First-principles data

With HSE06, we obtain for P on Ga's site in zinc-blende GaAs (F-43m) (charge +1, spin 1/2, about C3v symmetry, nucleus: As with 4 Ga at 2.45 to 2.46 Å, 3.99 Å from the atom with the most spin, mean of 6 alike) (remark: the isotropic part lacks core polarization; in a test radical the isotropic part was over 25% off the all-electron value) a ⁷⁵As isotropic hyperfine coupling constant a<sub>iso</sub> of 44.5 MHz and a ⁷⁵As anisotropic hyperfine constant b (A∥ = a + 2b) of 3.32 MHz.